Calculated properties

Compound & System & Method & Remark & C_Q(⁷¹Ga) [MHz] \\
\hline
amorphous InGaZnO4 of low density (5.53 g/cm³) & Ga atom (bonded to 4 O at 1.83 to 1.86 Å), defect-free, quenched sample 5 & HSE06 on r2SCAN geometries & such values missed their lab check; a learned potential made the glass & -5.5 \\